{"formula": "hexagonal TiSiC₂", "sg": "P6₃mc", "xc": "PET-OMAD-S+D3(BJ) (machine-learned potential)", "elastic constant C44 [GPa]": 49.69, "Poisson's ratio (Voigt–Reuss–Hill average)": 0.322, "polycrystalline longitudinal sound velocity [km/s]": 8.886, "aggregate shear-wave velocity VS [km/s]": 4.549, "Debye temperature ΘD from the average sound velocity [K]": 674.4}